Computed values

crystal & system & theory & remark & result \\
\hline
Si$_{3}$Ge (P-4m2) doped with indium to 7.5×10²⁰ cm⁻³ (2.08% of the silicon sites) & ordered alloy, periodic array of neutral dopants, site beside 2 Si and 2 Ge, at the undoped r2SCAN lattice, site symmetry mm2, no spin-orbit coupling & HSE06 on r2SCAN geometries & not checked against measurements & computed undoped host band gap 0.908 eV \\
Si$_{3}$Ge (P-4m2) doped with aluminum to 7.5×10²⁰ cm⁻³ (2.08% of the silicon sites) & ordered alloy, periodic array of neutral dopants, site beside 2 Si and 2 Ge, at the undoped r2SCAN lattice, site symmetry mm2, no spin-orbit coupling & HSE06 on r2SCAN geometries & not checked against measurements & computed undoped host band gap 0.908 eV \\
aluminum-doped SiGe (F-43m) with a dopant concentration of 8.7×10²⁰ atoms/cm³ (3.7% of the silicon replaced) & ordered-alloy model without spin-orbit coupling, periodic arrangement of neutral dopant atoms, undoped bulk r2SCAN cell dimensions & r2SCAN & not checked against measurements & computed undoped host band gap 0.774 eV \\
antimony-doped P6₃mc ZnO with 2.08% substitution on the zinc sublattice (8.8×10²⁰ dopant atoms/cm³) & non-SOC calculation, ordered array of charge-neutral dopants, undoped r2SCAN cell parameters, dopant point group 3m & HSE06 on r2SCAN geometries & not checked against measurements & computed undoped host band gap 2.513 eV \\
ZnO (P63mc) with H on 2.08% of the O sites (8.8×10²⁰ cm⁻³) & periodic array of neutral dopants, at the undoped r2SCAN lattice, site symmetry 3m, no spin-orbit coupling & r2SCAN & not checked against measurements & computed undoped host band gap 1.232 eV \\
ZnO:In (P63mc, [In] = 2.6×10²¹ cm⁻³, 6.25% of Zn sites) & regularly spaced neutral dopants, constrained to the pristine r2SCAN cell, no SO coupling & TASK on r2SCAN geometries & not checked against measurements & computed undoped host band gap 2.068 eV \\
2H-WS2 (P63/mmc) with V on 2% of the W sites (3.7×10²⁰ cm⁻³) & bulk layered crystal, periodic array of neutral dopants, at the undoped r2SCAN+rVV10 lattice, no spin-orbit coupling & TASK on r2SCAN+rVV10 geometries & not checked against measurements & computed undoped host band gap 1.374 eV \\
ZnO:Ga (P63mc, [Ga] = 2.6×10²¹ cm⁻³, 6.25% of Zn sites) & regularly spaced neutral dopants, constrained to the pristine r2SCAN cell, no SO coupling & r2SCAN & not checked against measurements & computed undoped host band gap 1.232 eV \\
bismuth-doped SiGe (F-43m) with a dopant concentration of 7.3×10²⁰ atoms/cm³ (3.12% of the germanium replaced) & ordered-alloy model without spin-orbit coupling, periodic arrangement of neutral dopant atoms, undoped bulk r2SCAN cell dimensions & r2SCAN & not checked against measurements & computed undoped host band gap 0.774 eV \\
SnO2 (P42/mnm) with W on 6.25% of the Sn sites (1.7×10²¹ cm⁻³) & periodic array of neutral dopants, at the undoped r2SCAN lattice, no spin-orbit coupling & TASK on r2SCAN geometries & not checked against measurements & computed undoped host band gap 2.658 eV \\
tin-doped SiGe (F-43m) with a dopant concentration of 8.7×10²⁰ atoms/cm³ (3.7% of the silicon replaced) & ordered-alloy model without spin-orbit coupling, periodic arrangement of neutral dopant atoms, undoped bulk r2SCAN cell dimensions & r2SCAN & not checked against measurements & computed undoped host band gap 0.774 eV; computed occupied–unoccupied gap of the doped cell on the sampled k-grid 0.725 eV \\
cubic In$_{2}$O$_{3}$ (Ia-3) doped with 1.9×10²¹ cm⁻³ Ge (6.25% of the In sites) & uncharged dopants in a regular array, each next to 6 oxygen atoms, r2SCAN lattice as before doping, point symmetry -3 at the dopant, SOC ignored & HSE06 on r2SCAN geometries & not checked against measurements & computed undoped host band gap 2.587 eV \\